Simulation summary

| formula | space group | case | functional | remark | result |
|---|---|---|---|---|---|
| Ru | P6₃/mmc | zirconium atoms randomly occupying ruthenium lattice sites, 3.1 per 100 lattice sites, atoms at rest, averaged over directions | r2SCAN + Kubo-Greenwood on PBEsol geometries | - | residual resistivity ρ_0 13.1 μΩ cm; ρ_res/c (c = defect concentration) 4.2 μΩ cm per % of sites |
| bixbyite In₂O₃ | Ia3̄ | N_O–Zn_In center, charge +3, spin 1/2, on the In site with 6 O at a mean 2.19 Å, about C1 symmetry, nucleus: In with 6 O at 2.10 to 2.24 Å, 3.03 Å from the atom with the most spin | HSE06 | the isotropic part lacks core polarization | A(¹¹⁵In) principal value (smallest in magnitude) 97.0 MHz; ¹¹⁵In A-tensor principal component (middle in magnitude) 97.5 MHz; ¹¹⁵In hyperfine A-tensor eigenvalue with the largest absolute value 117 MHz |
| Ti_i in amorphous HfO₂ | - | mean over cells' lowest sites | r2SCAN | not checked against measurements; a learned potential made the glass | (4+/3+) charge transition level above the VBM 2.77 eV |
| MoO₂I₂ + SiHCl₃ → MoO₂(SiCl₃)I + HI (silylation, gas phase) | - | - | ωB97M-V//ωB97X-D3(BJ) | not checked against measurements; a species has a lower, rearranged form | ΔH_rxn at 298 K 112.0 kJ/mol; ΔG of reaction at 100 °C and 1 bar 116.2 kJ/mol; ΔG of reaction at 200 °C and 1 bar 118.4 kJ/mol; ΔG of reaction at 300 °C and 1 bar 120.6 kJ/mol; ΔG of reaction at 400 °C and 1 bar 122.8 kJ/mol |
| CHCHCCH(O)CH₂CH₂CC* dissociation to CCHCCH(O)CH₂CH₂CC* + H* at the (100) surface of iridium | - | - | RPBE//rev-vdW-DF2 | - | forward activation barrier from the adsorbed reactant 1.03 eV |
| monoclinic ZrO2 | P21/c | Ti on Zr's site next to a vacancy of O, charge -1, spin 1/2, on the O site with 3 Zr at a mean 2.09 Å, about C1 symmetry, nucleus: Ti with 6 O at 2.04 to 2.40 Å, part of the defect and with the most spin | HSE06 | transition-metal guests' couplings missed their lab check; much of the isotropic part may be the PAW potential's error; the orbital term is left out, and may be large | ⁴⁷Ti hyperfine matrix eigenvalue with the smallest absolute value 3.43 MHz; intermediate-magnitude principal value of the ⁴⁷Ti hyperfine tensor 14.9 MHz; largest-magnitude principal value of the ⁴⁷Ti hyperfine tensor 54.6 MHz; core correction A_1c to the isotropic ⁴⁷Ti HFCC 66.8 MHz |
| O vacancy in the interfacial region of orthorhombic HfO₂(100) on amorphous Al₂O₃ | - | 5.9 Å into the orthorhombic HfO2 from interface 1, at a site bonded to 3 Hf | HSE06 | one site in one model; a metastable level; this method missed its lab check; includes rebonding | unrelaxed 0 → -1 transition level above the valence band of orthorhombic HfO₂ 6.17 eV; reorganisation energy released in charge state -1 after vertical charge transition from 0 0.87 eV; unrelaxed -1 → 0 transition level above the valence band of orthorhombic HfO₂ 4.15 eV; reorganisation energy released in charge state 0 after vertical charge transition from -1 1.16 eV; mass-weighted structural difference between the equilibrium geometries in charge states 0 and -1 6.8 amu^½ Å |
| HfN | Fm3̄m | Cd_Hf | PBEsol on r2SCAN geometries | not checked against measurements | solution energy of Cd relative to bulk Cd and bulk Hf 4.75 eV |